Computed values

a 3-atom Re cluster on bare β-Mo2N(001), lowest heaped or upright form by DFT-PBEsol (remark: the heaped form may be barely stable, or a saddle) -> shortest Re-Re bond length in the cluster 2.31 angstrom, minimum distance to surface Mo atoms 2.40 angstrom, net Bader charge of the cluster -0.51 e, net spin magnetization of the cluster by Hirshfeld partitioning 0.8 μB, cluster–support adhesion energy, E<sub>adh</sub> (gas-phase cluster fixed in the adsorbed geometry as reference, positive for binding) 10.04 eV